Simulation summary

Ru2Ir2CuAl3 (space group I-4m2), Ge substituting for Al (site 2 of 2), 16.7% Ge by DFT-PBE (remark: doubtful) → density of states within about 0.4 eV of the Fermi level 0.660 states/eV per atom
body-centered cubic tantalum by WC → density of states within about 0.4 eV of the Fermi level 1.266 states/eV per atom
HfZr5N6 (space group C2/m) by DFT-PBE → density of states within about 0.4 eV of the Fermi level 0.320 states/eV per atom
Nb6BiSb (niobium bismuth antimonide) (space group Pm-3) by LDA (VWN) → density of states within about 0.4 eV of the Fermi level 0.717 states/eV per atom
Hf2Ti2CN3 (space group R3m), neutral Ti vacancy (V_{Ti}) (next to 3 C and 3 N), supercell of 32 atoms by DFT (LDA) → density of states within about 0.4 eV of the Fermi level 0.300 states/eV per atom
tantalum diselenide, 2D form by DFT (r2SCAN) → density of states within about 0.4 eV of the Fermi level 0.480 states/eV per atom
Zr3Ti4N7 (space group C2/m), neutral Zr-on-Ti antisite (site 1 of 2), 42-atom cell by DFT (r2SCAN) → density of states within about 0.4 eV of the Fermi level 0.395 states/eV per atom
Mn3Sn intermetallic (space group P6_3/mmc), Sb-for-Sn substitution (Sb_{Sn}), sublattice concentration 1/6 by DFT-PBE → density of states within about 0.4 eV of the Fermi level 0.983 states/eV per atom, spin polarisation near the Fermi level 23.72 %, net spin moment of the cell 29.87 μB, largest spin moment on one atom 1.679 μB
Hf5NbN6 (space group C2/m) by DFT-PBEsol → density of states within about 0.4 eV of the Fermi level 0.315 states/eV per atom
alpha-thorium by optB88-vdW → density of states within about 0.4 eV of the Fermi level 1.495 states/eV per atom
ZrTaWMoAl12 (space group Pmm2) by AM05 → density of states within about 0.4 eV of the Fermi level 0.322 states/eV per atom
TiW6 (space group Fmmm) by DFT (r2SCAN) → density of states within about 0.4 eV of the Fermi level 0.562 states/eV per atom
Li2MgPb intermetallic (space group Fm-3m), neutral Li vacancy (V_{Li}), supercell of 32 atoms by DFT-PBEsol (remark: doubtful) → density of states within about 0.4 eV of the Fermi level 0.249 states/eV per atom
PbSiGe2 (space group R3m), neutral Ge self-interstitial (Ge_{i}), supercell of 28 atoms by DFT (LDA) → density of states within about 0.4 eV of the Fermi level 0.249 states/eV per atom
NiCu2Zn (space group P4/mmm) by DFT (r2SCAN) → density of states within about 0.4 eV of the Fermi level 0.290 states/eV per atom
rock-salt zirconium carbide, P-for-C substitution (P_{C}), sublattice concentration 1/16 by DFT (LDA) → density of states within about 0.4 eV of the Fermi level 0.178 states/eV per atom
FeCoB2 (iron cobalt boride) (space group Pmn2_1), neutral Co-on-Fe antisite (Co_{Fe}), supercell of 32 atoms by DFT-PBEsol → density of states within about 0.4 eV of the Fermi level 0.668 states/eV per atom, spin polarisation near the Fermi level -47.89 %, net spin moment of the cell 7.229 μB, largest spin moment on one atom 1.084 μB
Hf3ZnN (hafnium zinc nitride) (space group Cmcm), C-for-N substitution (C_{N}), sublattice concentration 1/6 by r2SCAN+rVV10 → density of states within about 0.4 eV of the Fermi level 0.536 states/eV per atom
ordered Sn0.5Ge0.5 (space group I-4m2), +1.5% biaxial strain in the (001) plane by WC → density of states within about 0.4 eV of the Fermi level 0.083 states/eV per atom
half-Heusler MgCuSn, Li-for-Mg substitution (Li_{Mg}), sublattice concentration 1/8 by AM05 → density of states within about 0.4 eV of the Fermi level 0.345 states/eV per atom
CaCu2Si2 (space group I4/mmm), Ge substituting for Si, 25% Ge by DFT-PBE → density of states within about 0.4 eV of the Fermi level 0.321 states/eV per atom
ordered Ta0.5Nb0.5N (space group P-6m2), neutral interstitial B (B_{i}), supercell of 36 atoms by DFT-PBE (remark: doubtful) → density of states within about 0.4 eV of the Fermi level 0.198 states/eV per atom
Hf9Zr (space group P-6m2) by DFT (LDA) → density of states within about 0.4 eV of the Fermi level 0.918 states/eV per atom
PtPdSi2 (platinum palladium silicide) (space group Pmn2_1), neutral Si vacancy (V_{Si}) (site 2 of 2), supercell of 32 atoms by DFT-PBE → density of states within about 0.4 eV of the Fermi level 0.251 states/eV per atom